DFT results

Crystal  Case  Theory  Remark  Quadrupole coupling C_Q of ⁶⁷Zn [MHz]
low-density a-InGaZnO4 model with ρ = 5.53 g·cm⁻³  Zn atom (bonded to 5 O; to 4 O without the defect; 2.61 Å from the defect) at interstitial H (charge +1; as a hydroxyl; nearest metals Zn at 2.6 Å, In at 2.7 Å, In at 2.8 Å, Ga at 3.2 Å and Ga at 3.2 Å)  LAK on r²SCAN geometries  such values missed their lab check; a learned potential made the glass; includes a lasting rearrangement of the glass  -22.0